First-principles data

Q: What does r²SCAN+rVV10 give for CuGdCsS₃ [Cmcm, No. 63]?
A: The total magnetic moment per atom is 0.0 μ_B/atom.

Q: What does r²SCAN+rVV10 give for Mg₃Tl₅Br₁₂ [P-62m, No. 189]?
A: The Drude plasma frequency is 1.20 eV, the rms electron group velocity at EF is 2.26 ×10⁵ m/s, the product of electrical resistivity ρ and carrier mean free path λ is 87.1 ×10⁻¹⁶ Ω m², the ħω_p,min is 0.88 eV, the highest plasma frequency ωp in any direction is 1.67 eV and the best-axis ρλ is 52.6 ×10⁻¹⁶ Ω m².

Task: estimate the DFT-r2SCAN result for Zn₂La₂N₃ [C2/m, No. 12].
Answer: worst-axis ρ0λ 135 ×10⁻¹⁶ Ω m²

Task: estimate the r²SCAN+rVV10 shifted to the HSE06 gap result for FrIBr₆ [C2/m, No. 12].
Answer: calculated E_onset − Eg 0.03 eV, E_onset (direct absorption, α = 10/μm) 2.01 eV and ideal solar cell efficiency for a 0.5 μm thick absorber with direct absorption only 25.0 %